First-principles data

With HSE06, we obtain for W_Ga in wurtzite GaN (charge +2, spin 1/2, about Cs symmetry, nucleus: Ga with 4 N at 1.92 to 2.00 Å, 3.27 Å from the atom with the most spin, mean of 2 alike) (remark: the isotropic part lacks core polarization) a principal ⁶⁹Ga hyperfine value (smallest in size) of 99.7 MHz, a principal ⁶⁹Ga hyperfine value (middle in size) of 100 MHz and a principal ⁶⁹Ga hyperfine value (largest in size) of 120 MHz.